compound & case & functional & remark & average interatomic distance in the bonds that stretch [Å] & Cartesian harmonic force constant k coupling the two atoms along their bond [eV/Å²] \\
\hline
Si(111):H with one H on every atop site & band of the antisymmetric C-H stretch of CH3 bonded to Si (6 modes per cell) at the reacting site after the step Si-H* + SiMe3(NMe2) → Si-SiMe3* + HNMe2, lateral cell size 1.2 nm² & r²SCAN+rVV10 & the product may have lower forms & 1.093 & 30.3 \\